Computed values

TaWV2S8 (space group Pmm2) (under biaxial strain of +1.6% in the (010) plane) was studied in rVV10, where its volume equals 19.2 Å³/atom. Within PET-MAD-S 1.6 (machine-learned potential), Hf4RhCd (space group P4/mmm) is found to have a formation energy of -0.36 eV/atom.